Simulation summary

Within LAK ΔSCF on r2SCAN geometries, an O atom (of a hydroxyl; neighbours Zn at 2.11 Å (which has 5 O), In at 2.24 Å (6 O), Zn at 2.48 Å (5 O); H at 0.988 Å; 0.99 Å from the defect) at interstitial H (charge -1; as a hydroxyl; nearest metals In at 2.5 Å, In at 2.5 Å, In at 2.7 Å, Zn at 2.8 Å and Zn at 2.8 Å) in InGaZnO4 quenched into the amorphous state at 3 K ps⁻¹ (remark: a learned potential made the glass; it may ionize in a larger cell; metals trap two of the electrons, and in HSE06 such forms are almost never as stable as charge +1; includes a lasting rearrangement of the glass; without the cell's charged background, about 0.2 eV higher per unit of positive charge) is found to have an O 1s BE shift vs. mean O BE of the defect-free film of 0.55 eV. An O atom (in C2H6AlO3; bonded to 2 O) of the adsorbed product of the step O-AlMe2* + O3 → O-AlMe(CH2-OOOH)* (earlier: AlMe3 monomer binds at O-H and loses Me as CH4) on SiO2(101) (α-cristobalite, single SiOH: 4.9 nm⁻²) (adsorbate coverage of 0.61 per nm²) was studied in PBEsol ΔSCF on r2SCAN+rVV10 geometries (remark: not checked against measurements; the product may have lower forms; less sure, as electrons probably drifted into a level that the hole pulls down), where its core-level O 1s binding-energy shift (relative to O bonded to 2 O in gaseous O3) equals -6.83 eV.